Computed values

[HSE06] TlThF5 (P21/c): computed E_g (direct) = 5.77 eV, computed band gap with SOC = 5.50 eV